Computed values

PBE+D3(BJ) gives a nanosheet of AsClCuSc (space group R3m, No. 160) (1-layer slab) a density of states within about 0.2 eV of the Fermi energy of 0.684 states/eV per atom, a spin polarisation near the Fermi level of 22.13 % and a largest single-site spin moment (m_max) of 0.251 Bohr magnetons.